Simulation summary

Compound, Symmetry, System, Theory, Remark, Result
Eu2Ti2O5, #123, -, HSEsol, -, DOS near E_F (about ±0.4 eV) 0.176 states/eV per atom; spin polarization ratio near the Fermi energy 29.09 %; highest spin moment of any atom 6.907 μB
fergusonite lutetium niobate, #15, "Mn substitutional on Lu (MnLu), 1/4 substitution", mBEEF, doubtful: it includes the strain energy of another functional's geometry, substitution energy 6.40 eV
CrMn2SbO6, #14, "neutral O vacancy (VO) (site 2 of 3), supercell size: 40 atoms", GGA-PBEsol, not the ground state, net μ_spin per cell 52 μB; highest spin moment of any atom 4.199 μB
Y6BS5, #12, "neutral S vacancy (VS) (site 2 of 3), 36-site supercell, all Δμ = 0 relative to the elemental phases", SevenNet-0 (machine-learned potential), -, formation energy E_f 4.64 eV
ordered Ba0.25Ca0.75Al2, #8, "In substitutional on Al (InAl) (site 2 of 4), 1/24 substitution", GGA-PBEsol, -, substitution energy -0.03 eV
K2Sb2STe3, #1, -, mBEEF, doubtful: it includes the strain energy of another functional's geometry, E_form -0.66 eV per atom
Ti2WNi(110) surface, #123, t_film = 10.9 Å, HSE, doubtful: it includes the strain energy of another functional's geometry, surface energy γ 2.52 J m⁻²
La2IrGe3, #191, -, r2SCAN-L, -, DOS near E_F (about ±0.4 eV) 0.432 states/eV per atom
LaIrGe2, -, "(001) thin film, around 9 angstroms thick, outermost iridium swapped out for nickel", HSE, -, DOS near E_F (about ±0.2 eV) 0.363 states/eV per atom
Y5HfP6, #12, -, r²SCAN, -, mean atomic volume 21.9 Å^3/atom
Ti2Pd2Ni2InAl, #115, "neutral antisite Ni on the In sublattice (NiIn), 32-site supercell, all Δμ = 0 relative to the elemental phases", HSE, doubtful: it includes the strain energy of another functional's geometry, formation energy E_f 0.92 eV
Co2NiCu2, R-3m, -, PBEsol+DMFT, -, maximum long-time d-shell magnetic moment in the paramagnetic phase 0.961 μB; largest instantaneous d-electron local moment 1.646 μB; quasiparticle mass renormalisation 2.509
V5Se4, I4/m, "Ag substituting for V (12-fold site), 1 in 15", r2SCAN+SOC, -, DOS near E_F (about ±0.4 eV) 0.759 states/eV per atom
InAl5N4As2, #146, -, r²SCAN, -, unit-cell parameter a 6.016 Å; c 18.11 Å
Mg2Pt3Pd8, P-1, "neutral Pd vacancy (next to 2 Mg, 8 Pd and 2 Pt), 26-atom cell", rev-vdW-DF2, -, DOS near E_F (about ±0.4 eV) 1.036 states/eV per atom
InAu2SbBi2(11-20) surface, #160, t_film = 4.7 Å, PET-OMat-S (machine-learned potential), -, surface energy γ 0.31 J m⁻²